Computed values

Task: estimate the HSE06 on r²SCAN geometries result for an O atom (bonded to 3 In and 1 Ga; 3.70 Å from the defect) at an O vacancy (charge +2; the missing O was bonded to 4 In; nearest metals In at 2.2 Å, In at 2.3 Å, In at 2.3 Å, In at 2.5 Å and In at 3.6 Å) in amorphous In-Ga oxide (In:Ga = 2:1) (remark: such values missed their lab check; a learned potential made the glass; the sign means little, as η is near 1).
Answer: ¹⁷O C_Q -1.11 MHz

Task: estimate the HSE06 on r²SCAN geometries result for an O atom (bonded to 4 In; 2.84 Å from the defect) at interstitial H (charge -1; as a hydroxyl; nearest metals In at 2.6 Å, In at 2.6 Å, In at 2.8 Å, In at 2.9 Å and Zn at 2.9 Å) in amorphous In-Ga-Zn oxide (In:Ga:Zn = 10:1:1) (remark: such values missed their lab check; a learned potential made the glass; metals trap two of the electrons, and in HSE06 such forms are almost never as stable as charge +1; includes a lasting rearrangement of the glass).
Answer: ¹⁷O C_Q 2.19 MHz

Task: estimate the HSE06 on r²SCAN geometries result for an O atom (bonded to 4 Zn; 3.59 Å from the defect) at interstitial H (charge +1; as a hydroxyl; nearest metals Zn at 2.5 Å, Ga at 2.5 Å, Zn at 2.6 Å, Zn at 2.9 Å and Zn at 3.1 Å) in amorphous Ga-Zn oxide (Ga:Zn = 1:2) (remark: such values missed their lab check; a learned potential made the glass; the sign means little, as η is near 1).
Answer: ¹⁷O C_Q 1.27 MHz

Q: What does r2SCAN give for an O atom (bonded to 4 Zn; 3.91 Å from the defect) at an O vacancy with one H 2.3 Å away (charge -1; as H on metal; the missing O was bonded to 1 In and 4 Zn; the metals nearest to the vacant site are Zn at 1.5 Å, Zn at 1.7 Å, Zn at 2.0 Å, Zn at 2.4 Å and In at 2.4 Å) in amorphous In-Zn oxide (In:Zn = 1:5) (remark: such values missed their lab check; a learned potential made the glass; it may ionize in a larger cell; metals trap two of the electrons, and in HSE06 such forms are almost never as stable as charge +1)?
A: The ¹⁷O C_Q is -1.99 MHz and the EFG tensor asymmetry is 0.52.

Q: What does r2SCAN give for an O atom (bonded to 1 In and 2 Ga; 3.06 Å from the defect) at interstitial H (charge +1; as a hydroxyl; nearest metals Ga at 2.3 Å, Ga at 2.5 Å, Ga at 2.6 Å, Ga at 2.7 Å and Ga at 2.9 Å) in amorphous In-Ga oxide (In:Ga = 1:5) (remark: such values missed their lab check; a learned potential made the glass)?
A: The ¹⁷O C_Q is 5.87 MHz and the EFG tensor asymmetry is 0.36.

Q: What does LAK on r²SCAN geometries give for an O atom (bonded to 1 Ga and 2 Zn; 2.85 Å from the defect) at an O vacancy with one H 2.9 Å away (charge -1; as H on metal; the missing O was bonded to 1 Ga and 2 Zn; the metals nearest to the vacant site are Ga at 1.5 Å, Zn at 1.7 Å, Zn at 1.8 Å, Zn at 2.7 Å and Ga at 3.3 Å) in amorphous mixed oxide of indium, gallium and zinc in the atomic proportions 1:3:6 (remark: such values missed their lab check; a learned potential made the glass; metals trap two of the electrons, and in HSE06 such forms are almost never as stable as charge +1)?
A: The ¹⁷O C_Q is 3.92 MHz.

Q: What does LAK on r²SCAN geometries give for an O atom (bonded to 3 In at 2.04 to 2.15 Å) in amorphous In-Zn-O with In:Zn = 5:1 (defect-free, quenched sample 4) (remark: such values missed their lab check; a learned potential made the glass)?
A: The ¹⁷O C_Q is 4.94 MHz.

Task: estimate the r2SCAN result for an O atom (bonded to 2 In and 1 Ga; 3.58 Å from the defect) at interstitial H (charge -1; as a hydroxyl; nearest metals Ga at 2.4 Å, Ga at 2.6 Å, In at 2.6 Å, Ga at 2.7 Å and In at 3.0 Å) in amorphous In-Ga-O with In:Ga = 1:2 (remark: such values missed their lab check; a learned potential made the glass; metals trap two of the electrons, and in HSE06 such forms are almost never as stable as charge +1).
Answer: ¹⁷O C_Q 2.66 MHz and EFG tensor asymmetry 0.79

Q: What does LAK on r²SCAN geometries give for an O atom (bonded to 1 In and 3 Zn at 2.01 to 2.21 Å) in amorphous In-Zn oxide (In:Zn = 1:2) (defect-free, quenched sample 4) (remark: such values missed their lab check; a learned potential made the glass; the sign means little, as η is near 1)?
A: The ¹⁷O C_Q is 2.66 MHz.

Q: What does r2SCAN give for an O atom (bonded to 1 In and 3 Zn; 3.10 Å from the defect) at an O vacancy (charge +2; the missing O was bonded to 2 In and 2 Zn; nearest metals Zn at 2.3 Å, In at 2.3 Å, In at 2.4 Å, Zn at 2.9 Å and Zn at 3.2 Å) in amorphous mixed oxide of indium, gallium and zinc in the atomic proportions 1:1:2 (remark: such values missed their lab check; a learned potential made the glass; includes a lasting rearrangement of the glass)?
A: The ¹⁷O C_Q is 2.77 MHz and the EFG tensor asymmetry is 0.64.

Task: estimate the r2SCAN result for an O atom (bonded to 3 In and 1 Zn; 2.87 Å from the defect) (the lower in coupling of 2 such) at interstitial H (charge -1; as H on metal; nearest metals In at 1.8 Å, In at 2.0 Å, Zn at 2.9 Å, Zn at 3.1 Å and In at 3.4 Å) in amorphous In-Zn oxide (In:Zn = 2:1) (remark: such values missed their lab check; a learned potential made the glass; usually not the lowest form at this charge).
Answer: ¹⁷O C_Q -0.32 MHz and EFG tensor asymmetry 0.28

Task: estimate the r²SCAN with semicore states result for an O atom (bonded to 3 Ga at 1.84 to 1.95 Å) in amorphous Ga-Zn-O with Ga:Zn = 2:1 (defect-free, quenched sample 5) (remark: such values missed their lab check; a learned potential made the glass).
Answer: ¹⁷O C_Q 5.90 MHz